Crystal & Symmetry & Case & Method & Remark & Result \\
\hline
gas-phase ion-pair formation e⁻ + Co(CO)(NO)(NMe3) → Co(CO)(NO)⁻ + NMe3⁺ + e⁻ & - & - & B2GP-PLYP-D3(BJ)//ωB97X-D3(BJ) & not checked against measurements & thermochemical threshold energy at 0 K 7.20 eV \\
fluorinated α-Al2O3(0001), with 15.3 F per nm² & - & ligand transfer F* + BI3 → I* + BFI2, which hands I to a top Al atom (originally bonded to 3 O and 3 F), 1.37 nm² cell & rev-vdW-DF2//r2SCAN+rVV10 & r2SCAN+rVV10 missed its lab check on barriers; a surface atom is also pulled from its site & activation barrier (from the adsorbed state) 2.78 eV; transition-state energy (relative to the separated reactants) 2.44 eV; reverse barrier (from the adsorbed products) 0.94 eV; overall barrier (largest rise from any state to a later one, desorption included) 2.78 eV \\
gaseous GeI3 & - & name: triiodogermyl radical & G0W0@ωB97X-D3(BJ)//ωB97X-D3(BJ) & not checked against measurements & binding energy of occupied level 13 (counted from the highest, with levels of like energy grouped) 22.2 eV \\
IrO2 & P42/mnm & bound P–vacancy pair, with the vacancy on the O site,, P coordinated by 3 Ir and 1 O & r2SCAN+rVV10 on rescaled r2SCAN geometries & not checked against measurements & binding energy of interstitial P to the vacancy (positive if they attract, without zero-point energy) 2.61 eV; binding energy of interstitial P to the vacancy (positive if they attract, with zero-point energy from r2SCAN) 2.63 eV \\
S-deficient monolayer MoS2 lacking one in 16 of the top-layer S atoms & - & etch step CH3Cl(g) → CH3 (near the surface, with no covalent bond to it) + Cl (on 3 Mo) (CH3Cl breaking its C-Cl bond), periodic slab with a lateral area of 1.40 nm² & rev-vdW-DF2//r2SCAN+rVV10 & not checked against measurements & activation barrier (from the adsorbed state) 0.65 eV; transition-state energy (relative to the separated reactants) 0.37 eV; reverse barrier -0.12 eV; overall barrier (largest rise from any state to a later one) 0.77 eV \\
ordered Hf0.5Zr0.5O2 & Pc & oxygen divacancy, O site with Hf×2, Zr×2 at ⟨d⟩ = 2.19 Å plus O site with Hf×2, Zr×2 at ⟨d⟩ = 2.19 Å, spin moment 1 μB at q = -1, 0 μB at q = -2, metastable configuration for q = -2 & HISS + one-dimensional multiphonon theory with HSE06 coupling & one charge is never the lowest (negative U); such values missed their lab check badly, and real capture can be far faster & direct multiphonon capture cross-section at 300 K (electron capture at charge -1) 5.7e-17 cm² \\
Pt(111) with adsorbed cyclo-CH2CH2CH2CH2CH2CH2 & - & - & r2SCAN+rVV10//rev-vdW-DF2 & the same calculation in rev-vdW-DF2 missed its lab check & adsorption energy (negative if bound) -0.94 eV; formation energy (against CH4(g) and H2(g)) 3.40 eV \\
amorphous indium tin zinc oxide (In:Sn:Zn = 1:1:1 in atomic ratio) with interstitial hydrogen & - & -1 charge state, H–Zn and H–Sn bond lengths 1.64 and 1.80 Å, shortest H···O distance 2.41 Å & r²SCAN & a learned potential made the glass; this method's wavenumbers just missed their lab check & highest harmonic wavenumber of H 1795 cm-1; Bader charge of H -0.43 e \\
initially bare β-Si3N4(10-10), then modified (added HF: 0.8 per nm²) & - & recoil ejection of SiF from the surface, single trajectory, recoil energy 15.37 eV, whole SiF group kicked along the outward surface normal, 3 Si–N bonds to the surface, group's Si atom 1.58 Å below the topmost atom, 1.32 nm² cell, 0 K & r2SCAN molecular dynamics & - & magnetic moment within the SiF's atomic spheres (at 6.87 fs) 0.00 μB; magnetic moment within the SiF's atomic spheres (at 14.23 fs) 0.00 μB; magnetic moment within the SiF's atomic spheres (at 24.31 fs) 0.29 μB; magnetic moment within the SiF's atomic spheres (at 37.81 fs) 0.00 μB; magnetic moment within the SiF's atomic spheres (at 52.81 fs) 0.00 μB; magnetic moment within the SiF's atomic spheres (at 72.31 fs) 0.16 μB \\
gaseous RuO2Br & - & name: bromodioxoruthenium & binary-encounter-Bethe (BEB) theory on G0W0 levels//ωB97X-D3(BJ) & not checked against measurements & peak total electron-impact ionization cross section 11.6 Å²; electron energy at the peak of the ionization cross section 81 eV \\
MgSiO3 glass & - & reaction Mg-O + H2 → Mg-H + H-O of one molecule with one Mg-O bond, one 2.01 Å bond, chosen for its low-lying saddle point, between the attacked Mg (bonded to 4 O) and the leaving O (bonded to 1 Si and 3 Mg, at 88°, 91° and 122° to the bond) & transition-state theory on r2SCAN+rVV10 & not checked against measurements; a learned potential made the glass; other bonds change too; the search is unsure in glasses with a metal; rough, as the saddle's unstable mode wasn't resolved; a higher saddle may lie on the way; no tunnelling or back reaction & log10 of the rate constant in s⁻¹ (once the molecule is beside the bond, 400 °C) 6.4; log10 of the rate constant in s⁻¹ (once the molecule is beside the bond, 900 °C) 9.0 \\
amorphous In-Zn oxide (In:Zn = 2:1) & - & In atom (bonded to 6 O; 3.32 Å from the defect) at interstitial H (charge -1; as H on metal; nearest metals Zn at 2.0 Å, In at 2.0 Å, Zn at 2.0 Å, Zn at 2.3 Å and Zn at 3.1 Å) & HSE06 on r2SCAN geometries & such values missed their lab check, which had only other elements; a learned potential made the glass; it may ionize in a larger cell; usually not the lowest form at this charge & quadrupole coupling C_Q of ¹¹⁵In -109 MHz \\
zinc-blende AlAs & F-43m & substitutional silicon on the aluminum site complexed with substitutional beryllium on the aluminum site, defect charge 0, Cs point symmetry & RPBE at r2SCAN's lattice & - & mean distance from Be to 4 As neighbours (for the defect's Be, 64-site cell, one k-point) 2.295 Å; mean distance from Si to 4 As neighbours (for the defect's Si, 64-site cell, one k-point) 2.410 Å \\
reaction Ir(EtCp)(cod)* → Ir(cod)* + (EtCp)* on Ir(211) precovered with 1.1 (EtCp) per nm² & - & 1.82 nm² cell, cod: 1,5-cyclooctadiene & r2SCAN+rVV10//rev-vdW-DF2 & the same calculation in rev-vdW-DF2 missed its lab check on clean surfaces' barriers; the layer rearranges into a higher form than its reference, and a lower one may exist; an adsorbate's ring lies on the surface, and has nearly left its metal; the barrier may be far too high, as the path may not begin at the reactant's lowest pose; the search may have missed a lower arrangement of the layer; the path may rise further; only an estimate, as no saddle converged & activation barrier from the adsorbed reactant 3.56 eV \\
clean (0001) surface of cobalt & - & surface Co atom (bonded to 9 Co, and to O of the adsorbate; 0.1 Å above the adsorbate-free surface's top heavy atom; one of 3 alike) beside the adsorbed product of the step MoO2Cl2 → MoO2Cl* + Cl*, areal coverage of 1.19 per square nanometer & RPBE ΔSCF on r2SCAN+rVV10 geometries & its lab check passed, but had no case like this; its calibration, in a metal, may not carry over; the product may have lower forms; about the mean of a spin-split line & core-level Co 2p3/2 binding energy (from the Fermi level, calibrated to one measured line) 778.11 eV \\
bare anatase (101) face of TiO2 & - & band of the Mo-O stretch of O bonded to Mo and two Ti (one mode per cell) at the reacting site after the step MoO2Cl2 → MoO2Cl* + Cl*, lateral cell size 1.2 nm² & r2SCAN+rVV10 & not checked against measurements; the product may have lower forms & infrared intensity (per cell, field normal to the surface) 62 km/mol \\
Pd(111) with its terrace covered by 1.0 Br per nm² & - & etch step *PdBr + *Br → PdBr2(g) (the Pd is an adatom, and takes Br from the terrace), lateral cell area of 1.05 nm² & r2SCAN+rVV10 & another form of the site takes a further ligand with no barrier; r2SCAN+rVV10's magnetism here may be an artefact; the saddle may be that of another motion & zero-point correction to the activation barrier -0.01 eV \\
Ge-I & - & interstitial oxygen complexed with a substitutional gallium atom, experimental lattice constants, q = -1 & r²SCAN & - & Bader charge of Ge (one atom 4.6 Å from the defect's centre) 0.03 e; Bader charge of Ge (mean over 2 atoms 4.7 Å from the defect's centre) 0.02 e; Bader charge of Ge (mean over 2 atoms 5.2 Å from the defect's centre) 0.02 e \\
zircon (ZrSiO4) & - & silicon–oxygen divacancy, charge -1, spin 1/2, about C1 symmetry, nucleus: Zr with 8 O at 2.07 to 2.28 Å, 2.07 Å from the atom with the most spin & r2SCAN on HSE06 geometries & this charge is never the stable one & quadrupole coupling eQVzz/h of ⁹¹Zr -28.8 MHz; net spin on the atom (in its Voronoi cell) -0.005 electrons \\
AlClI2 on the Al-terminated (100) surface of NiAl & - & - & rev-vdW-DF2 & this method missed its lab check; some starts fell apart, so it may be short-lived & adsorption energy (negative if bound) -3.05 eV; formation energy (against Al(s), HCl(g), HI(g) and H2(g)) -5.85 eV \\
isolated slab with 6 metal-atom layers built from bulk P21/c Hf0.5Zr0.5O2 in the (001) orientation & - & Hf and Zr alternating by plane, 2×1 in-plane cell, bare surfaces, substitutional Sc on Hf (2) and O vacancies (1) per 53 Å² cell, dopants in the outermost cation layer at the face with the lower undoped vacuum level & one-shot HSE06 on r2SCAN+rVV10 orbitals and geometries & the same calculation in r2SCAN+rVV10 missed its lab check & segregation energy from the film's middle (negative if favorable) -0.818 eV per Sc \\
monoclinic ZrO2 & - & oxygen self-interstitial complexed with substitutional hafnium on the zirconium site, charge +2, atom: Hf with 7 O at 2.03 to 2.27 Å, part of the defect & HSE06 ΔSCF on r2SCAN geometries & such values missed their lab check, which had only other elements; the frozen core may make Hf's shifts 10 to 20% too large & core-level Hf 4f binding-energy shift (relative to Hf on Zr's site at charge 0) 0.57 eV \\
Si-substituted diamond (Fd-3m, Si/(Si+C) = 3.12%, Si content 5.5×10²¹ cm⁻³) & - & neutral dopants in a periodic supercell, undoped r2SCAN lattice parameters & r²SCAN & - & mean linear lattice strain if the cell were freed 1.695 %; linear lattice strain per dopant density 3.06 Å³ \\
isolated neutral Ta–Pb diatomic system & - & lowest-energy state found, separate α and β spatial orbitals & scalar-relativistic r2SCAN & - & net number of unpaired spins (1.6 Å apart) 3; net number of unpaired spins (2.4 Å apart) 3 \\
rock-salt ZnO with 4.17% Y substitution and 2.08% compensating cation vacancies (both per cation site) & - & zero pressure, one Zn45Y2O48 SQS & HSE06 on r2SCAN+rVV10 geometries & the same calculation in r2SCAN+rVV10 missed its lab check & energy relative to the wurtzite phase 215.7 meV per formula unit \\
β-SiC & - & silicon self-interstitial, 3C phase, defect charge +2, total spin 1, near-C3v symmetry & HSE & such values missed their lab check; the ground state is unsure; the cell is far too small for this state; not corrected for spin contamination; values under 150 MHz may be the supercell's & zero-field splitting D (spin-spin part only) 7 MHz; size of the zero-field splitting E (spin-spin part only) 0.00 MHz \\
Si & Fd-3m & interstitial W at the full screw dislocation core, Burgers vector 1/2⟨110⟩, line along ⟨110⟩, core structure: glide set, reconstructed with a double period, one defect per 15.4 Å of line & HSE06 on r2SCAN geometries & not checked against measurements & most stable charge state (at the core, Fermi level at mid-gap) 0.00 e; most stable charge state (in the bulk, Fermi level at mid-gap) 0.00 e; transition level above the bulk valence band (0/-2, at the core) 0.92 eV; transition level above the bulk valence band (+1/0, in the bulk) 0.37 eV \\
H2O on CH2CHCH2/Rh(211) at a precoverage of 2.8 CH2CHCH2/nm² & - & simulation cell of 1.07 nm² in the surface plane & rev-vdW-DF2 & - & net Bader charge on the adsorbate 0.02 e; work function change on adsorption 0.00 eV; highest harmonic wavenumber of the adsorbate 3471 cm-1 \\
AuAl2 & Fm-3m & vacancy-mediated molybdenum diffusion, substitutional on the Al site, paired with an Al vacancy, chemical potentials limited by the elemental phases or spontaneous vacancy formation, competing compounds neglected & PBEsol on r2SCAN geometries & the same calculation in r2SCAN missed its lab check; may not be converged with the cell's size; a moment differs between the k-meshes; diffusion in real samples may be far faster & activation energy of diffusion with equilibrium vacancies (Au-rich) 2.46 eV; activation energy of diffusion with equilibrium vacancies (Al-rich) 3.13 eV \\
Na at the Σ5 (310)[001] symmetric tilt grain boundary in fcc Cu & - & one solute atom per 0.81 nm² & GGA-PBEsol & the same calculation in r2SCAN missed its lab check & segregation energy from a substitutional site in bulk Cu (negative if bound) (most stable site) -1.30 eV \\
SnO2 glass & - & reaction Sn-O + H2 → Sn-H + H-O of one molecule with one Sn-O bond, after reaction at a single typical 2.03 Å bond, target Sn originally 6-fold coordinated by O, leaving O 3-fold by Sn at 107° and 127° to the bond & r2SCAN+rVV10 & a learned potential made the glass; other bonds change too; reducing the cations instead may be far more favourable; the attacked bond doesn't fully break & Bader charge of the attacked Sn 2.35 e; Bader charge of the leaving O -1.29 e; Bader charge of the molecule's attacking H -0.32 e; Bader charge of the transferred H 0.62 e \\
wurtzite AlN & P63mc & Li on Al's site next to S on N's site, charge 0, spin 1/2, about Cs symmetry, nucleus: N with 3 Al at 1.89 to 1.90 Å and 1 Li at 2.21 Å, with the most spin & HSE & - & principal ¹⁴N hyperfine value (smallest in size) -13.6 MHz; principal ¹⁴N hyperfine value (middle in size) -13.6 MHz; principal ¹⁴N hyperfine value (largest in size) 91.9 MHz; core-polarization part of the isotropic ¹⁴N hyperfine coupling -34.8 MHz \\